[DFT (r2SCAN)] HfFeGe (space group I4/mmm): density of states within about 0.2 eV of the Fermi energy = 0.493 states/eV per atom, spin polarisation in the vicinity of the Fermi level = 7.72 %, maximum local spin moment = 2.323 μB
[v2-sregTM] PdSe (space group P42/mmc), (101) surface, film thickness 12.7 Å: density of states within about 0.2 eV of the Fermi energy = 0.175 states/eV per atom
[SCAN+rVV10] Ti2GaGe3, (010) film, about 11 Å thick (on the ordered crystal's own axes), with Hf for the outermost Ti: density of states within about 0.2 eV of the Fermi energy = 0.560 states/eV per atom
[DFT-LDA] RhPt5, (100) film, about 10 Å thick, with Ir for the outermost Pt: density of states within about 0.2 eV of the Fermi energy = 1.684 states/eV per atom
[MS0] Mg3Y2Au4 (space group P-3m1), (10-10) surface, 12.3 Å film (remark: doubtful: the cell's symmetry or starting geometry may have kept it from a lower structure): density of states within about 0.2 eV of the Fermi energy = 0.537 states/eV per atom
[DFT (PBEsol)] PdAu2Al6 (space group Immm), (001) surface, film thickness 6.3 Å (remark: doubtful): density of states within about 0.2 eV of the Fermi energy = 0.454 states/eV per atom
[DFT (PBEsol)] Hf2NbAg (space group P4/mmm), (110) surface, 4.8 Å film: density of states within about 0.2 eV of the Fermi energy = 1.270 states/eV per atom
[DFT (PBEsol)] Rh5Zn (space group P4/mmm), (101) surface, film thickness 7.8 Å: density of states within about 0.2 eV of the Fermi energy = 1.409 states/eV per atom
[rev-vdW-DF2] TaNb2Al (space group P4/mmm): density of states within about 0.2 eV of the Fermi energy = 0.652 states/eV per atom
[DFT (PBEsol)] Fe2Co3 (space group R-3m), (0001) surface, 8.1 Å film: density of states within about 0.2 eV of the Fermi energy = 0.897 states/eV per atom, spin polarisation in the vicinity of the Fermi level = -70.67 %, maximum local spin moment = 2.647 μB, magnetocrystalline anisotropy K per atom (K > 0 for an easy axis) = 0.084 meV atom⁻¹, orbital moment of the most magnetic element = 0.052 μB
[hybrid DFT (HSE06)] HfPdNiAl (space group P-3m1), (10-10) surface, film thickness 10.8 Å: density of states within about 0.2 eV of the Fermi energy = 0.407 states/eV per atom
[DFT (PBEsol)] D019 Ni3In, (10-10) surface, film thickness 9.1 Å: density of states within about 0.2 eV of the Fermi energy = 1.074 states/eV per atom, spin polarisation in the vicinity of the Fermi level = -41.98 %, maximum local spin moment = 0.355 μB
[mBEEF] Ce2Si7 (space group Cmmm): density of states within about 0.2 eV of the Fermi energy = 0.819 states/eV per atom
[SG4] Ca6ZnAl (space group I4/mmm): density of states within about 0.2 eV of the Fermi energy = 0.829 states/eV per atom
[DFT (r2SCAN)] Y6CSe3S2 (space group C2/m), (100) surface, film thickness 9.5 Å: density of states within about 0.2 eV of the Fermi energy = 0.409 states/eV per atom
[hybrid DFT (HSE06)] Sc3CoZn2 (space group P4/mmm), (110) surface, film thickness 4.5 Å: density of states within about 0.2 eV of the Fermi energy = 0.515 states/eV per atom, spin polarisation in the vicinity of the Fermi level = -34.32 %, maximum local spin moment = 1.637 μB
[WC] AlB2-type TaB2 (space group P6/mmm): density of states within about 0.2 eV of the Fermi energy = 0.336 states/eV per atom, mean Fermi speed = 8.729 10⁵ m/s
[hybrid DFT (HSE06)] ScZrZn2 (space group P4/mmm), (110) surface, film thickness 6.9 Å: density of states within about 0.2 eV of the Fermi energy = 0.804 states/eV per atom
[DFT (r2SCAN)] InGaTe (space group P3m1), (11-20) surface, film thickness 8.3 Å: density of states within about 0.2 eV of the Fermi energy = 0.209 states/eV per atom
[DFT (r2SCAN)] Zr2TiRuN4 (space group P21/m), (010) surface, film thickness 8.0 Å: density of states within about 0.2 eV of the Fermi energy = 0.336 states/eV per atom
[HSEsol+SOC] Ta2AlC MAX phase, (10-10) surface, film thickness 5.3 Å (remark: doubtful): density of states within about 0.2 eV of the Fermi energy = 0.343 states/eV per atom
[vdW-DF-cx] CrIr2Zn (space group P4/mmm), (110) surface, 7.7 Å film: density of states within about 0.2 eV of the Fermi energy = 0.745 states/eV per atom
[optB86b-vdW] NbRu5 (space group Cmmm): density of states within about 0.2 eV of the Fermi energy = 1.065 states/eV per atom
[optPBE-vdW] MoRuGe (space group P-6m2), (11-20) surface, film thickness 10.5 Å: density of states within about 0.2 eV of the Fermi energy = 0.759 states/eV per atom